Calculated properties

Compound	Symmetry	Method	Result
Hf6FeP2	P-62m, hexagonal	DFT (r2SCAN)	per-atom electron population of the occupied Hf(5d) states 3.1; centre of gravity of the occupied Hf 5d states with respect to the Fermi energy -2.15 eV; per-atom electron population of the occupied Fe(3d) states 6.9; centre of gravity of the occupied Fe 3d states with respect to the Fermi energy -2.18 eV; per-atom electron population of the occupied P(3p) states 3.7; centre of gravity of the occupied P 3p states with respect to the Fermi energy -4.19 eV
TiCuAgZn	F-43m	DFT (r2SCAN)	volume-specific absorption cross-section σ_abs/V of a small sphere in H₂O (400–700 nm) 16 μm²/μm³; volume-specific absorption cross-section σ_abs/V of a small sphere in H₂O (700–1350 nm) 6.9 μm²/μm³
Pd2HfSi	Cmcm, orthorhombic	DFT (r2SCAN)	compression modulus 187 GPa
VMoSe2S2	P-6m2, hexagonal	r²SCAN + SOC	local orbital moment on V for spin quantisation along the c axis -0.006 μ_B; V orbital magnetic moment (spin quantization axis along b) -0.006 μ_B
Rb2Mg3CdF12	R-3m	hybrid DFT (HSE06)	maximum absolute local magnetic moment on Cd (atomic-sphere integration) 0.35 μ_B; maximum absolute local magnetic moment on F (atomic-sphere integration) 0.25 μ_B
CeB2O4F	Pbca, orthorhombic	r²SCAN+U	E_f -3.28 eV/atom
Co3Sb5As	P2/m, monoclinic	DFT (r2SCAN)	per-atom electron population of the occupied As(4s) states 1.7; centre of gravity of the occupied As 4s states with respect to the Fermi energy -10.91 eV; per-atom electron population of the occupied As(4p) states 3.5; centre of gravity of the occupied As 4p states with respect to the Fermi energy -3.24 eV
CeI2Br	P21/m	r²SCAN+U	formation energy relative to the convex hull 15 meV per atom; density 5.30 g/cm3